With r²SCAN, we obtain for the neutral Va_La defect in La2Pd6Zn (space group P-3m1) (27-atom cell) a mean outward shift of the defect site's first shell of neighbours of -0.017 Å and a largest shift of a host atom of 0.143 Å. With LDA, we obtain for In substituting for Sn (6-fold site) in CaSn2 (space group R-3m) (25% In) a density of states within about 0.4 eV of the Fermi level of 0.385 states/eV per atom. Calculations on a (101)-oriented manganese aluminum surface (space group I41/amd) (6.6 Å film) with GGA-PBEsol yield a net magnetic moment of 1.5 μB per atom. Calculations on a (101)-oriented Zr4CoPt surface (space group P4/mcc) (6.2 Å film) with r²SCAN yield a density of states within about 0.2 eV of the Fermi level of 1.010 states/eV per atom. With LDA, we obtain for a (010)-oriented scandium niobate surface (space group C2/c) (10.5 Å film) (remark: doubtful: the cells may differ in a second way, such as a distortion that only some of them made, so their differences needn't come from the stated change) an ionization potential of 6.9 eV. With HSE, we obtain for V substituting for Sn in stannite Cu2HgSnSe4 (space group I-42m) (1 in 5) (remark: doubtful: it includes the strain energy of another functional's geometry) a substitution energy of -0.7 eV. Calculations on Hf3Mn2Ir (space group P4/mmm) with r²SCAN yield a lattice constant a of 3.182 Å and a lattice constant c of 9.580 Å. With rev-vdW-DF2, we obtain for a neutral S vacancy (site 1 of 3) in NbPtS3Se (space group Pm) (24-atom cell, from the pure elements) a formation energy of 1.4 eV.